First-principles data

* Si dangling-bond trap with three C back-bonds near the nitridated SiO2/4H-SiC interface on the polar faces, 0.7 Å into the 4H-SiC from interface 1, the Si face, (0001), of 4H-SiC against nitrided SiO2, total charge 0, reaction: Si• + HF → Si-F + H: r2SCAN+rVV10 (remark: one path at one site in one model; the reactants have a lower arrangement; not checked against measurements) ETS − EIS 0.94 eV